Simulation summary

Calculations on SrFe$_2$HfO$_6$ (space group R3) (+3% biaxial strain parallel to (0001), zero out-of-plane strain) with r2SCAN yield an average distance from each atom to its closest neighbor of 2.033 Å, a minimum first-shell coordination distance d$_{min}$ of Sr of 2.470 Å and a longest center-to-vertex distance in the Sr coordination polyhedron of 2.695 Å.
With PBEsol, we obtain for corundum-type dititanium trioxide (+1% biaxial strain parallel to (10-10), zero out-of-plane strain) an average distance from each atom to its closest neighbor of 2.014 Å, a minimum first-shell coordination distance d$_{min}$ of Ti of 2.014 Å and a longest center-to-vertex distance in the Ti coordination polyhedron of 2.067 Å.
Calculations on Ni$_4$GeSi$_3$ (space group Pm) (+2.4% biaxial strain parallel to (010), zero out-of-plane strain) with PBE yield an average distance from each atom to its closest neighbor of 2.331 Å, a minimum first-shell coordination distance d$_{min}$ of Ni of 2.305 Å and a longest center-to-vertex distance in the Ni coordination polyhedron of 2.859 Å.
Calculations on Sn$_2$GeSeTe$_2$ (space group P3m1) (sheared by +4.5% between the [1-100] and [0001] axes) with PBE yield an average distance from each atom to its closest neighbor of 2.910 Å, a minimum first-shell coordination distance d$_{min}$ of Sn of 2.858 Å and a longest center-to-vertex distance in the Sn coordination polyhedron of 3.491 Å.
Calculations on AgAu$_2$Pt (space group F-43m) (fixed AgAu$_2$In cell) with PBEsol yield an average distance from each atom to its closest neighbor of 2.853 Å and an average of the 8 shortest interatomic distances from the Pt site of 2.853 Å.
With r2SCAN, we obtain for WMo$_7$N$_8$ (space group Cm) (+3% biaxial strain parallel to (010), zero out-of-plane strain) an average distance from each atom to its closest neighbor of 2.180 Å, a minimum first-shell coordination distance d$_{min}$ of Mo of 2.146 Å and a longest center-to-vertex distance in the Mo coordination polyhedron of 2.367 Å.
Calculations on titanium orthosilicate (TiSiO$_4$) (space group I-4) (+1% biaxial strain parallel to (110), zero out-of-plane strain) with PBE yield an average distance from each atom to its closest neighbor of 1.673 Å, a minimum first-shell coordination distance d$_{min}$ of Ti of 1.823 Å and a longest center-to-vertex distance in the Ti coordination polyhedron of 1.823 Å.
With PBEsol, we obtain for Ru$_2$AlO$_4$ (space group Fd-3m) (fixed Fe$_2$AlO$_4$ cell) an average distance from each atom to its closest neighbor of 1.857 Å and an average of the 6 shortest interatomic distances from the Ru site of 2.075 Å.
Calculations on a two-dimensional structure of zirconium(IV) oxide (ZrO$_2$) with LDA yield an average distance from each atom to its closest neighbor of 2.082 Å, a distance between the outermost atomic planes of 1.887 Å, an a-axis lattice constant of 3.215 Å and an average of the 3 shortest interatomic distances from the O site of 2.082 Å.
With PBE+D3(BJ), we obtain for In2SSeTe (space group R3m) (on the lattice of Sb2SSeTe) an average distance from each atom to its closest neighbor of 2.799 Å and an average of the 6 shortest interatomic distances from the In site of 2.840 Å.
Calculations on zinc monosulfide (ZnS) (space group P6$_2$22) with rev-vdW-DF2 (remark: doubtful) yield an average distance from each atom to its closest neighbor of 2.381 Å.
With PBEsol, we obtain for LiYAgP$_2$ (space group Pmmm) (uniaxial ε_[010] = +2%, ε$_⊥$ = 0) an average distance from each atom to its closest neighbor of 2.513 Å, a minimum first-shell coordination distance d$_{min}$ of P of 2.214 Å and a longest center-to-vertex distance in the P coordination polyhedron of 2.214 Å.
With PBE, we obtain for cadmium monoantimonide (CdSb) (space group Pbca) (+1.5% biaxial strain parallel to (001), zero out-of-plane strain) an average distance from each atom to its closest neighbor of 2.874 Å, a minimum first-shell coordination distance d$_{min}$ of Sb of 2.864 Å and a longest center-to-vertex distance in the Sb coordination polyhedron of 3.222 Å.
With PBEsol, we obtain for a two-dimensional structure of PbSnNF (+1.2% in-plane biaxial strain) an average distance from each atom to its closest neighbor of 2.294 Å, a distance between the outermost atomic planes of 2.479 Å, a minimum first-shell coordination distance d$_{min}$ of Pb of 2.402 Å and a longest center-to-vertex distance in the Pb coordination polyhedron of 2.402 Å.
With PBE, we obtain for NaFeO2 (space group C2/m) (+2.4% biaxial strain in the (100) plane, other dimensions held) an average distance from each atom to its closest neighbor of 2.169 Å, a minimum first-shell coordination distance d$_{min}$ of Na of 2.433 Å and a longest center-to-vertex distance in the Na coordination polyhedron of 2.471 Å.
With PBE, we obtain for Sn$_2$Al (space group I4/mmm) (uniaxial ε_[110] = -4.5%, ε$_⊥$ = 0) an average distance from each atom to its closest neighbor of 2.989 Å, a minimum first-shell coordination distance d$_{min}$ of Sn of 2.989 Å and a longest center-to-vertex distance in the Sn coordination polyhedron of 3.073 Å.
Calculations on YIn$_2$GaN$_4$ (space group I4/mmm) (fixed YSc$_2$GaN$_4$ cell) with PBE yield an average distance from each atom to its closest neighbor of 2.171 Å and an average of the 6 shortest interatomic distances from the In site of 2.300 Å.
Calculations on Ni$_2$PCl (space group P-4m2) (+1.6% biaxial strain parallel to (110), zero out-of-plane strain) with PBE yield an average distance from each atom to its closest neighbor of 2.236 Å, a minimum first-shell coordination distance d$_{min}$ of P of 2.177 Å and a longest center-to-vertex distance in the P coordination polyhedron of 2.177 Å.
With PBEsol, we obtain for a two-dimensional structure of Ta$_2$PbS$_6$ an average distance from each atom to its closest neighbor of 2.507 Å, a distance between the outermost atomic planes of 3.913 Å, an a-axis lattice constant of 3.215 Å, a b lattice parameter of 20.49 Å and an average of the 4 shortest interatomic distances from the Pb site of 2.871 Å.
Calculations on Ba$_2$SrSeO$_6$ (space group R-3) (fixed Ba$_2$SrWO$_6$ cell) with PBEsol yield an average distance from each atom to its closest neighbor of 2.119 Å and an average of the 6 shortest interatomic distances from the Se site of 1.847 Å.
Calculations on Lu$_2$F$_3$Cl$_3$ (space group P-6m2) with PBEsol (remark: doubtful) yield an average distance from each atom to its closest neighbor of 2.471 Å.
With PBE, we obtain for Hf3P2S3 (space group P-62m) (+1% biaxial strain in the (0001) plane, other dimensions held) an average distance from each atom to its closest neighbor of 2.583 Å, a minimum first-shell coordination distance d$_{min}$ of Hf of 2.501 Å and a longest center-to-vertex distance in the Hf coordination polyhedron of 2.827 Å.
With PBE, we obtain for MnGa$_2$Al (space group Fm-3m) (fixed MnPt$_2$Al cell) an average distance from each atom to its closest neighbor of 2.683 Å and an average of the 8 shortest interatomic distances from the Ga site of 2.683 Å.
With PBEsol, we obtain for SnTeO$_5$ (space group Amm2) (fixed SnWO$_5$ cell) an average distance from each atom to its closest neighbor of 1.905 Å and an average of the 6 shortest interatomic distances from the Te site of 1.923 Å.
Calculations on Ba$_2$ZrSnO$_6$ (space group P4/mmm) (uniaxial ε_[001] = -3%, ε$_⊥$ = 0) with PBEsol yield an average distance from each atom to its closest neighbor of 2.210 Å, a minimum first-shell coordination distance d$_{min}$ of Zr of 2.027 Å and a longest center-to-vertex distance in the Zr coordination polyhedron of 2.087 Å.
Calculations on magnesium aluminium oxide (MgAl$_2$O$_4$) (space group Imma) (fixed MgGa$_2$O$_4$ cell) with PBEsol yield an average distance from each atom to its closest neighbor of 1.897 Å and an average first-shell bond length around the Al site of 1.936 Å.
With PBEsol, we obtain for Al$_8$NAs$_4$Sb$_3$ (space group P3m1) (fixed Ga$_8$NAs$_4$Sb$_3$ cell) an average distance from each atom to its closest neighbor of 2.407 Å and an average first-shell bond length around the Al site of 2.472 Å.
Calculations on Sc$_{12}$MnCoTe$_4$ (space group P-62m) (+2.25% biaxial strain parallel to (0001), zero out-of-plane strain) with PBEsol yield an average distance from each atom to its closest neighbor of 2.833 Å, a minimum first-shell coordination distance d$_{min}$ of Co of 2.596 Å and a longest center-to-vertex distance in the Co coordination polyhedron of 2.596 Å.
Calculations on TiSi$_3$O$_8$ (space group C2) (fixed GeSi$_3$O$_8$ cell) with PBEsol yield an average distance from each atom to its closest neighbor of 1.639 Å.
With PBE, we obtain for a two-dimensional structure of SnBiAuTe$_4$ an average distance from each atom to its closest neighbor of 2.995 Å, a distance between the outermost atomic planes of 10.66 Å, an a-axis lattice constant of 4.340 Å and an average of the 6 shortest interatomic distances from the Au site of 2.943 Å.
With PBE, we obtain for Ca$_2$CdGe (space group Fmmm) (uniaxial ε_[001] = +2%, ε$_⊥$ = 0) an average distance from each atom to its closest neighbor of 3.198 Å, a minimum first-shell coordination distance d$_{min}$ of Ge of 3.224 Å and a longest center-to-vertex distance in the Ge coordination polyhedron of 3.337 Å.
Calculations on ZrCo$_3$Si$_4$ (space group Pmm2) (fixed ZrTi$_3$Si$_4$ cell) with PBE yield an average distance from each atom to its closest neighbor of 2.387 Å and an average first-shell bond length around the Co site of 2.785 Å.